Simulation summary

With DFT (r2SCAN), we obtain for ScSnNbO6 in P42nm (remark: signs depend on the cell's orientation) an electronic contribution to the electro-optic coefficient r33 of 0.46 pm/V, an electronic contribution to the electro-optic coefficient r13 of 0.37 pm/V and an electronic contribution to the electro-optic coefficient r51 of 0.33 pm/V.
With r2SCAN and r2SCAN+rVV10, we obtain for ZnMgTe2 in Cm (remark: signs depend on the cell's orientation) an electronic contribution to the electro-optic coefficient r13 of 1.74 pm/V, an electronic contribution to the electro-optic coefficient r51 of 1.80 pm/V, an electronic contribution to the electro-optic coefficient r21 of -1.19 pm/V, an electronic contribution to the electro-optic coefficient r11 of 1.41 pm/V, an electronic contribution to the electro-optic coefficient r62 of -1.17 pm/V and an electronic contribution to the electro-optic coefficient r33 of -0.82 pm/V.